{"compound": "β-Si3N4", "space_group": "P63/m", "system": "Si on N's site next to Si on N's site, charge -1, spin 1/2, on the N site with 3 Si at a mean 1.73 Å and the N site with 3 Si at a mean 1.73 Å, about C1 symmetry", "method": "DD-PBE0 on HSE06 geometries", "remark": "this charge is never the stable one", "N↑ − N↓ summed over all N atoms [electrons]": 0.39, "N↑ − N↓ summed over all Si atoms [electrons]": 0.61}